Simulation summary

Compound	Case	Theory	Remark	Result
dissociation of adsorbed PF2O into adsorbed PFO and F on Rh(100)	-	harmonic transition-state theory on rev-vdW-DF2	this method missed its lab check on barriers	log₁₀ of the forward rate constant kf (s⁻¹) at 200 °C 3.0; log₁₀ of the forward rate constant kf (s⁻¹) at 300 °C 4.7; log₁₀ of the forward rate constant kf (s⁻¹) at 400 °C 5.9; log10 of the reverse reaction rate per site in s⁻¹ at unit coverages and 300 °C 5.1
amorphous In-Ga-Zn-O (In:Ga:Zn = 4:1:1)	O atom (bonded to 3 In and 1 Ga at 1.89 to 2.34 Å), defect-free, melt-quenched sample 6	r²SCAN	such values missed their lab check; a learned potential made the glass	nuclear quadrupole coupling constant C_Q of ¹⁷O -2.33 MHz; quadrupolar asymmetry 0.68